First-principles data

| crystal | symmetry | functional | result |
|---|---|---|---|
| IrRb3H6 | Fm-3m, no. 225 | r2SCAN shifted to the HSE06 gap + spin-orbit coupling | lowest photon energy with direct absorption coefficient α_dir ≥ 10 μm⁻¹ 5.63 eV; direct contribution to the absorption coefficient at 589 nm 0.00 per μm; η_max of an ideal 0.5 μm thick solar cell (direct transitions only) 0.0 % |
| VSrCs2Cl6 | Fm-3m, no. 225 | r2SCAN+U+rVV10 shifted to the HSE06 gap | lowest photon energy with direct absorption coefficient α_dir ≥ 10 μm⁻¹ 6.05 eV; direct contribution to the absorption coefficient at 589 nm 0.00 per μm; η_max of an ideal 0.5 μm thick solar cell (direct transitions only) 0.0 % |
| C19H20INO3 | P1 | r2SCAN+rVV10 shifted to the HSE06 gap | lowest photon energy with direct absorption coefficient α_dir ≥ 10 μm⁻¹ 2.03 eV; η_max of an ideal 0.5 μm thick solar cell (direct transitions only) 22.6 % |
| Na3SeO4F | P-43m, no. 215 | r2SCAN shifted to the HSE06 gap | lowest photon energy with direct absorption coefficient α_dir ≥ 10 μm⁻¹ 6.97 eV; direct contribution to the absorption coefficient at 589 nm 0.00 per μm; η_max of an ideal 0.5 μm thick solar cell (direct transitions only) 0.0 % |
| CrNaRb2H6 | Fm-3m, no. 225 | r2SCAN shifted to the HSE06 gap | lowest photon energy with direct absorption coefficient α_dir ≥ 10 μm⁻¹ 5.61 eV; direct contribution to the absorption coefficient at 589 nm 0.00 per μm; η_max of an ideal 0.5 μm thick solar cell (direct transitions only) 0.0 % |
| rubidium hexafluoroiridate(V) | P-1, no. 2 | r2SCAN shifted to the HSE06 gap | lowest photon energy with direct absorption coefficient α_dir ≥ 10 μm⁻¹ 2.03 eV; η_max of an ideal 0.5 μm thick solar cell (direct transitions only) 6.0 % |
| MoSrSiO5 | C2/c, no. 15 | r2SCAN+U shifted to the HSE06 gap | lowest photon energy with direct absorption coefficient α_dir ≥ 10 μm⁻¹ 1.30 eV; η_max of an ideal 0.5 μm thick solar cell (direct transitions only) 30.1 % |
| high-pressure cubic palladium difluoride | - | r2SCAN shifted to the HSE06 gap | lowest photon energy with direct absorption coefficient α_dir ≥ 10 μm⁻¹ 3.48 eV; direct contribution to the absorption coefficient at 589 nm 0.00 per μm; η_max of an ideal 0.5 μm thick solar cell (direct transitions only) 2.3 % |
| VNiBr6 | P-31m, no. 162 | r2SCAN+U+rVV10 shifted to the HSE06 gap | lowest photon energy with direct absorption coefficient α_dir ≥ 10 μm⁻¹ 1.80 eV; η_max of an ideal 0.5 μm thick solar cell (direct transitions only) 24.6 % |
| AlFeCa3Si3O12 | Ia-3, no. 206 | r2SCAN+U shifted to the HSE06 gap | lowest photon energy with direct absorption coefficient α_dir ≥ 10 μm⁻¹ 4.65 eV; direct contribution to the absorption coefficient at 589 nm 0.00 per μm; η_max of an ideal 0.5 μm thick solar cell (direct transitions only) 0.0 % |
| quadruple perovskite Al4Mn3YO12 | - | r2SCAN+U shifted to the HSE06 gap | lowest photon energy with direct absorption coefficient α_dir ≥ 10 μm⁻¹ 4.83 eV; direct contribution to the absorption coefficient at 589 nm 0.00 per μm; η_max of an ideal 0.5 μm thick solar cell (direct transitions only) 0.0 % |
| Fr2NaUCl6 | Fm-3m | r2SCAN+U shifted to the HSE06 gap | lowest photon energy with direct absorption coefficient α_dir ≥ 10 μm⁻¹ 3.12 eV; direct contribution to the absorption coefficient at 589 nm 0.00 per μm; η_max of an ideal 0.5 μm thick solar cell (direct transitions only) 3.8 % |
| gadolinium aluminum garnet (GAG) | - | r2SCAN shifted to the HSE06 gap | lowest photon energy with direct absorption coefficient α_dir ≥ 10 μm⁻¹ 6.61 eV; direct contribution to the absorption coefficient at 589 nm 0.00 per μm; η_max of an ideal 0.5 μm thick solar cell (direct transitions only) 0.0 % |
| Li4FeH6 | Im-3m | r2SCAN shifted to the HSE06 gap | lowest photon energy with direct absorption coefficient α_dir ≥ 10 μm⁻¹ 4.69 eV; direct contribution to the absorption coefficient at 589 nm 0.00 per μm; η_max of an ideal 0.5 μm thick solar cell (direct transitions only) 0.0 % |
| Tl2MnF6 | Fm-3m | r2SCAN+U shifted to the HSE06 gap | lowest photon energy with direct absorption coefficient α_dir ≥ 10 μm⁻¹ 4.66 eV; direct contribution to the absorption coefficient at 589 nm 0.00 per μm; η_max of an ideal 0.5 μm thick solar cell (direct transitions only) 0.0 % |
| LiIrCdH6 | F-43m | r2SCAN shifted to the HSE06 gap | lowest photon energy with direct absorption coefficient α_dir ≥ 10 μm⁻¹ 5.68 eV; direct contribution to the absorption coefficient at 589 nm 0.00 per μm; η_max of an ideal 0.5 μm thick solar cell (direct transitions only) 0.0 % |
| C30H30N6O4 | P-1, no. 2 | r2SCAN+rVV10 shifted to the HSE06 gap | lowest photon energy with direct absorption coefficient α_dir ≥ 10 μm⁻¹ 0.57 eV; η_max of an ideal 0.5 μm thick solar cell (direct transitions only) 6.3 % |
| Rb2PbMgF6 | Fm-3m | r2SCAN shifted to the HSE06 gap + spin-orbit coupling | lowest photon energy with direct absorption coefficient α_dir ≥ 10 μm⁻¹ 6.07 eV; direct contribution to the absorption coefficient at 589 nm 0.00 per μm; η_max of an ideal 0.5 μm thick solar cell (direct transitions only) 0.0 % |
| TlLi4F7 | F-43m, no. 216 | r2SCAN shifted to the HSE06 gap | lowest photon energy with direct absorption coefficient α_dir ≥ 10 μm⁻¹ 6.63 eV; direct contribution to the absorption coefficient at 589 nm 0.00 per μm; η_max of an ideal 0.5 μm thick solar cell (direct transitions only) 0.0 % |
| UGdEu2O6 | Fm-3m, no. 225 | r2SCAN+U shifted to the HSE06 gap | lowest photon energy with direct absorption coefficient α_dir ≥ 10 μm⁻¹ 3.75 eV; direct contribution to the absorption coefficient at 589 nm 0.00 per μm; η_max of an ideal 0.5 μm thick solar cell (direct transitions only) 1.0 % |
| AlHoF6 | Fm-3m, no. 225 | r2SCAN shifted to the HSE06 gap | lowest photon energy with direct absorption coefficient α_dir ≥ 10 μm⁻¹ 10.79 eV; direct contribution to the absorption coefficient at 589 nm 0.00 per μm; η_max of an ideal 0.5 μm thick solar cell (direct transitions only) 0.0 % |
| MnBaCs2Br6 | Fm-3m, no. 225 | r2SCAN+U+rVV10 shifted to the HSE06 gap | lowest photon energy with direct absorption coefficient α_dir ≥ 10 μm⁻¹ 5.69 eV; direct contribution to the absorption coefficient at 589 nm 0.00 per μm; η_max of an ideal 0.5 μm thick solar cell (direct transitions only) 0.0 % |
| SnHfF6 | Fm-3m, no. 225 | r2SCAN shifted to the HSE06 gap | lowest photon energy with direct absorption coefficient α_dir ≥ 10 μm⁻¹ 6.07 eV; direct contribution to the absorption coefficient at 589 nm 0.00 per μm; η_max of an ideal 0.5 μm thick solar cell (direct transitions only) 0.0 % |
| cubic double perovskite UZnBa2O6 | - | r2SCAN shifted to the HSE06 gap | lowest photon energy with direct absorption coefficient α_dir ≥ 10 μm⁻¹ 4.95 eV; direct contribution to the absorption coefficient at 589 nm 0.00 per μm; η_max of an ideal 0.5 μm thick solar cell (direct transitions only) 0.0 % |
| Hg3Te2Cl2 | I2_13, no. 199 | r2SCAN+rVV10 shifted to the HSE06 gap | lowest photon energy with direct absorption coefficient α_dir ≥ 10 μm⁻¹ 3.19 eV; direct contribution to the absorption coefficient at 589 nm 0.00 per μm; η_max of an ideal 0.5 μm thick solar cell (direct transitions only) 5.2 % |
| CsI2 | C2/m, no. 12 | r2SCAN+rVV10 shifted to the HSE06 gap | lowest photon energy with direct absorption coefficient α_dir ≥ 10 μm⁻¹ 2.03 eV; η_max of an ideal 0.5 μm thick solar cell (direct transitions only) 21.1 % |
| Rb2NaVF6 | R-3m | r2SCAN+U shifted to the HSE06 gap | lowest photon energy with direct absorption coefficient α_dir ≥ 10 μm⁻¹ 7.51 eV; direct contribution to the absorption coefficient at 589 nm 0.00 per μm; η_max of an ideal 0.5 μm thick solar cell (direct transitions only) 0.2 % |
| VSn3Sr4O12 | Fmmm, no. 69 | r2SCAN+U shifted to the HSE06 gap | lowest photon energy with direct absorption coefficient α_dir ≥ 10 μm⁻¹ 4.82 eV; direct contribution to the absorption coefficient at 589 nm 0.00 per μm; η_max of an ideal 0.5 μm thick solar cell (direct transitions only) 0.7 % |
| Cs2NaYCl6 | Fm-3m | r2SCAN+rVV10 shifted to the HSE06 gap | lowest photon energy with direct absorption coefficient α_dir ≥ 10 μm⁻¹ 6.84 eV; direct contribution to the absorption coefficient at 589 nm 0.00 per μm; η_max of an ideal 0.5 μm thick solar cell (direct transitions only) 0.0 % |
| AuCsI2Cl | I4/mmm, no. 139 | r2SCAN+rVV10 shifted to the HSE06 gap | lowest photon energy with direct absorption coefficient α_dir ≥ 10 μm⁻¹ 0.89 eV; η_max of an ideal 0.5 μm thick solar cell (direct transitions only) 25.7 % |
| RuFe2Br8 | C2/m, no. 12 | r2SCAN+U+rVV10 shifted to the HSE06 gap | lowest photon energy with direct absorption coefficient α_dir ≥ 10 μm⁻¹ 1.93 eV; η_max of an ideal 0.5 μm thick solar cell (direct transitions only) 19.6 % |
| GaKCs2Cl6 | Fm-3m, no. 225 | r2SCAN+rVV10 shifted to the HSE06 gap | lowest photon energy with direct absorption coefficient α_dir ≥ 10 μm⁻¹ 5.95 eV; direct contribution to the absorption coefficient at 589 nm 0.00 per μm; η_max of an ideal 0.5 μm thick solar cell (direct transitions only) 0.0 % |